Computed values

YTiF6 in Fm-3m, -0.5% biaxial strain in the (110) plane by DFT-PBEsol => mean atomic volume 17.4 Å3/atom
Ba2PbTiO6 in Fm-3m, +1% biaxial strain in the (001) plane by DFT-PBEsol => E_strain 2.317 meV/atom, mean biaxial stress (tension positive) 2.835 GPa
TiCoGe in P-62m by DFT-r2SCAN (remark: doubtful: it relaxed to a cell whose proportions differ from the given one's by over 8%) => mean atomic volume 13.8 Å3/atom
barium ytterbium nickel oxide (BaYb2NiO5) in Immm, +1.5% uniaxial strain along [001], other dimensions held by DFT-PBEsol (remark: 4f moments left out) => magnetic moment per atom 0.12 μB/atom